* layered hexagonal (held flat) Zn0.67Mg0.33O with Ti on 4.17% of the cation sites and compensating vacancies on 4.17% of the cation sites, stress-free, one quasi-random Zn28Mg16Ti2O48 cell: r2SCAN+rVV10 (remark: not checked against measurements) lattice parameter a 3.435 angstrom, lattice constant c 4.344 angstrom
* In-Zn-O in the amorphous phase (In:Zn at. ratio 1:3), Zn atom (with a share of the trapped electrons; neighbours O at 2.01, 2.05, 2.06 and 2.29 Å; nearest metal Zn at 2.63 Å; 1.67 Å from the defect) at an O vacancy with one H 2.5 Å away (charge -1; as H on metal; the missing O was bonded to 1 In and 3 Zn; the metals nearest to the vacant site are Zn at 1.5 Å, Zn at 1.7 Å, In at 2.1 Å, Zn at 2.1 Å and Zn at 3.1 Å): LAK on r2SCAN geometries (remark: such values missed their lab check; a learned potential made the glass; it may ionize in a larger cell; metals trap two of the electrons, and in HSE06 such forms are almost never as stable as charge +1) QCC C_Q for Zn-67 -21.4 MHz, asymmetry parameter η of the electric field gradient tensor 0.57
* gaseous BiF4, name: bismuth tetrafluoride: binary-encounter-Bethe (BEB) theory on G0W0 levels//ωB97X-D3(BJ) (remark: not checked against measurements) electron impact energy at maximum σ_ion 106 eV
* isolated Ni atom dissolved in bond-switching-generated amorphous SiO2 of standard density, charge state -1, EF at midgap, averaged over the lowest-energy site of each cell: PBEsol on r2SCAN geometries (remark: not checked against measurements; the glass is a bond-switching model) solution energy referenced to bulk Ni 5.07 eV, solution energy with a gas-phase Ni atom as reference -0.39 eV
* wurtzite AlN in P63mc, Hf on Al's site next to Y on Al's site, charge 0, spin 1/2, about C1 symmetry, nucleus: Hf with 4 N at 2.02 to 2.10 Å, part of the defect and with the most spin: HSE06 (remark: hardly checked against measurements for such a metal; the orbital term is left out, and may be large; the isotropic part lacks core polarization) principal component of A(¹⁷⁷Hf) with the smallest absolute value 76.8 MHz, principal component of A(¹⁷⁷Hf) with the second-largest magnitude 83.6 MHz, ¹⁷⁷Hf principal hyperfine coupling constant (largest in magnitude) 156 MHz
* Pca2₁ HfO2 with Y on 12.5% and Mo on 6.25% of the cation sites, unstressed, one Hf26Y4Mo2O64 SQS, +P to −P along the lowest unconstrained path located, 32 f.u. switched: r2SCAN+rVV10 (remark: the saddle is unconfirmed) V‡ per cation site 34.16 Å³, calculated band gap (at the transition state) 2.23 eV
* orthorhombic PdSi in Pnma, #62, cleavage on the (100) plane, MnP prototype, lattice parameters b < a < c, cut across a 0.83 Å interplanar gap, each side ending in Si: PBEsol on rescaled r2SCAN geometries (remark: not checked against measurements) unrelaxed work of separation (both surfaces combined) 3.83 J/m2, σ_max of the rigid traction–separation curve (estimated at the r²SCAN peak position) 27.1 GPa
* (La, V) co-doped monoclinic ZrO2 (P21/c) with 9.38% La and 9.38% V on the cation sites, zero pressure, one Zr26La3V3O64 SQS: HSE06 on r2SCAN+rVV10 geometries (remark: not checked against measurements; the polar phase is strongly distorted) ΔE vs. Pca2_1 1.1 meV per formula unit
* AlCl3 adsorbed on (110)-oriented, Al/Co-terminated CoAl after prior adsorption of 3.3 PF3 per nm², simulation cell of 0.91 nm² in the surface plane: rev-vdW-DF2 net atoms-in-molecules (AIM) charge of the adsorbate -0.10 e, adsorption-induced work function change 0.32 eV, top harmonic vibrational frequency of the adsorbed species 537 cm^-1
* monolayer of MoS2 with S replaced by O at 2.9 per nm², recoil ejection of Mo from the surface, Mo kicked along the outward surface normal, bonded by 4 Mo-S and 2 Mo-O bonds, 1.66 Å beneath the topmost atom, 1.40 nm² supercell, T = 0 K: r2SCAN molecular dynamics (remark: not checked against measurements) estimated final outward KE of ejected Mo following a recoil of 19.8 eV 0.36 eV, estimated final outward KE of ejected Mo following a recoil of 20.77 eV 1.82 eV, estimated final outward KE of ejected Mo following a recoil of 21.79 eV 3.08 eV, estimated final outward KE of ejected Mo following a recoil of 24.75 eV 5.07 eV
* the gas-phase abstraction W(CH3)6 + OH → W(CH2)(CH3)5 + H2O: transition-state theory with Eckart tunneling on PBE0-D3(BJ)//ωB97X-D3(BJ) (remark: not checked against measurements; overstated, as the saddle lies below the reactants) decadic logarithm of the reaction rate constant in cm³ per molecule per second at 100 °C in the high-pressure limit -10.5, decadic logarithm of the reaction rate constant in cm³ per molecule per second at 200 °C in the high-pressure limit -10.9, decadic logarithm of the reaction rate constant in cm³ per molecule per second at 300 °C in the high-pressure limit -11.2, decadic logarithm of the reaction rate constant in cm³ per molecule per second at 400 °C in the high-pressure limit -11.3
* silylated SiO2 (α-cristobalite, (101) face) with 2.4 –OSi(CH₃)₃ and 2.4 residual OH per nm², Si atom (in a molecule with no bond to the surface; bonded to 3 O and C) of intact adsorbed SiPh(OMe)3, θ = 0.61 nm⁻²: r2SCAN ΔSCF on r2SCAN+rVV10 geometries (remark: not checked against measurements; one of several forms of this termination) ΔBE(Si 2p3/2) referenced to Si with 3 O neighbors and one C neighbor in gaseous SiPh(OMe)3 -0.14 eV, initial-state part of the Si 2p3/2 shift (relative to Si bonded to 3 O and C in gaseous SiPh(OMe)3) 0.56 eV, final-state (screening) part of the Si 2p3/2 shift (relative to Si bonded to 3 O and C in gaseous SiPh(OMe)3) -0.70 eV
* Si vacancy near the Si2N2O/Si(001) interface, Δz = 2.3 Å into Si from interface 1, site with coordination 4 (all Si): HSE06 (remark: one site in one model; a nearby site is lower; a lower state of another sort isn't counted; includes a wider rearrangement of the stack; this method missed its lab check; includes rebonding) vertical charge transition level above the Si VBM (charge +1 → 0) 1.03 eV, E_rel (q: +1 → 0, after the vertical transition) 0.39 eV, vertical charge transition level above the Si VBM (charge 0 → +1) 0.16 eV, E_rel (q: 0 → +1, after the vertical transition) 0.48 eV, configuration coordinate displacement ΔQ for the +1/0 transition 10.1 amu^½ Å
* beta-Si3N4 in P63/m, C on Si's site next to a vacancy of N, on the N site with 3 Si neighbours at a mean 1.74 Å, net spin 1 μB at charge -2 and 0 μB at charge -3, in a metastable form at charge -3: HSE06 (remark: the same atoms are lower as another defect; such values missed their lab check) Franck–Condon relaxation energy in charge state -2 after a vertical transition from charge state -3 0.82 eV, mean number of phonons emitted (Huang–Rhys factor) on relaxing in charge state -2 from the charge -3 geometry 14, effective phonon energy at charge -2, -2/-3 configuration coordinate 51 meV, Franck–Condon relaxation energy in charge state -3 after a vertical transition from charge state -2 0.65 eV, mean number of phonons emitted (Huang–Rhys factor) on relaxing in charge state -3 from the charge -2 geometry 11, effective phonon energy at charge -3, -2/-3 configuration coordinate 45 meV
* (01-12)-oriented hexagonal WC surface in P-6m2, #187, stepped WC-type slab, thickness 16.1 Å, lateral cell 5.79 × 5.82 Å: r2SCAN (remark: r2SCAN probably overstates the clean faces' magnetism) work function (the lower of its 2 distinct values) 4.34 eV, work function (the higher of its 2 distinct values) 4.95 eV
* bare (100) face of MgO, Xe atom (no bond to the surface) of reacted XeF2 (split into Xe (with no bond to the surface) and 2 × F (on Mg)), θ = 0.71 nm⁻²: r2SCAN+rVV10 (remark: other products may be lower) height above the topmost non-hydrogen atom of the adsorbate-free surface 3.4 angstrom